Simulation summary

Calculations on orthorhombic CrRh4Pt [Pmmm] with r²SCAN yield a n(Cr 3d) per atom summed over filled states of 4.9, a centre of gravity of the occupied Cr 3d states with respect to the Fermi energy of -2.21 eV, a n(Rh 4d) per atom summed over filled states of 8.2, a centre of gravity of the occupied Rh 4d states with respect to the Fermi energy of -2.99 eV, a n(Pt 5d) per atom summed over filled states of 8.8 and a centre of gravity of the occupied Pt 5d states with respect to the Fermi energy of -3.93 eV.

With r2SCAN+rVV10, we obtain for cubic TaCu3Po4 [P-43m] an average atomic basin volume of tantalum from Bader analysis of 17.8 Å3, an average atomic basin volume of copper from Bader analysis of 17.0 Å3 and an average atomic basin volume of polonium from Bader analysis of 37.6 Å3.